Computed values

When Na3LaMn3O3(AsO4)3 [P63/m] is calculated with r2SCAN+U, the largest strain induced by complete sodium deinsertion is 4.2 %.